Computed values

HSEsol gives the (100) face of Ba2HgSb2 (No. 36) (9.7 Å slab) an ionization potential of 4.03 eV.
HISS gives the (010) face of Lu2S2Te (No. 71) (10.4 Å slab) an ionization potential of 6.37 eV.
AM05 gives the (110) surface of CaZnP (C2/m) (7.4 Å film) an ionization potential of 3.23 eV.
TASK predicts that the (0001) face of indium(III) telluride (No. 167) (6.7 Å slab) has an ionization potential of 5.39 eV.
r2SCAN+rVV10 predicts that the (11-20) face of MgPbSe2 (No. 160) (10.0 Å slab) has an ionization potential of 5.06 eV.
PBEsol gives the (001) face of YWN3 (No. 15) (8.7 Å slab) an ionization potential of 5.63 eV.
PBEsol predicts that the (001) face of Ca2FeN2 (No. 12) (22.5 Å slab) (remark: not the ground state) has an ionization potential of 1.71 eV.
HSEsol gives the (010) face of SrCF (No. 12) (6.1 Å slab) an ionization potential of 5.23 eV.
MS0 gives the (11-20) surface of NaLi2LaP2 (P-3m1) (6.4 Å film) an ionization potential of 3.83 eV.
AM05 predicts that the (010) surface of YTaN2O (Pmc21) (6.1 Å film) has an ionization potential of 5.02 eV.
HSE06 predicts that the (001) face of CsKO (No. 12) (20.3 Å slab) has an ionization potential of 2.38 eV.
LDA predicts that the (010) face of Ga2AlAs3 (No. 9) (6.9 Å slab) has an ionization potential of 5.35 eV.